Calculated properties

With DFT (r2SCAN), we obtain for tetragonal W$_2$RuPt (space group I4/mmm) a unit-cell parameter a of 3.902 Å, a unit-cell parameter c of 7.847 Å, a calculated density of 18.45 g/cc and an avg. NN distance r$_{NN}$ of 2.759 Å.
Calculations on RbK2LaBr6 (space group R3) (biaxially strained by -0.5% in the (0001) plane) with DFT (r2SCAN) yield a unit-cell parameter a of 8.176 Å, a unit-cell parameter c of 21.58 Å, a calculated density of 3.118 g/cc, an avg. NN distance r$_{NN}$ of 3.059 Å, a minimum first-shell distance around Rb of 3.355 Å and a longest center-to-vertex distance in the Rb coordination polyhedron of 3.494 Å.